binary-encounter-Bethe (BEB) theory on Hartree-Fock orbitals with an ωB97M-V threshold predicts that gaseous Si(OH)(OEt)3 (name: triethoxy(hydroxy)silane) (remark: not checked against measurements) has a total EI cross section (12 eV) of 0.168 Å², a total EI cross section (15 eV) of 1.46 Å², a total EI cross section (20 eV) of 5.99 Å², a total EI cross section (30 eV) of 13.9 Å², a total EI cross section (50 eV) of 21.3 Å² and a total EI cross section (70 eV) of 23.5 Å².
binary-encounter-Bethe (BEB) theory on Hartree-Fock orbitals with an ωB97M-V threshold gives gaseous ScCl3(NCMe) (name: (acetonitrile)trichloroscandium) (remark: not checked against measurements; Hartree-Fock's electronic state may differ from DFT's) a total EI cross section (12 eV) of 0.219 Å², a total EI cross section (15 eV) of 2.61 Å², a total EI cross section (20 eV) of 6.84 Å², a total EI cross section (30 eV) of 12.6 Å², a total EI cross section (50 eV) of 17.3 Å² and a total EI cross section (70 eV) of 18.3 Å².
binary-encounter-Bethe (BEB) theory on Hartree-Fock orbitals with an ωB97M-V threshold gives gaseous ClO (name: chlorine monoxide) (remark: not checked against measurements) a total EI cross section (12 eV) of 0.0436 Å², a total EI cross section (15 eV) of 0.348 Å², a total EI cross section (20 eV) of 1.11 Å², a total EI cross section (30 eV) of 2.46 Å², a total EI cross section (50 eV) of 3.75 Å² and a total EI cross section (70 eV) of 4.14 Å².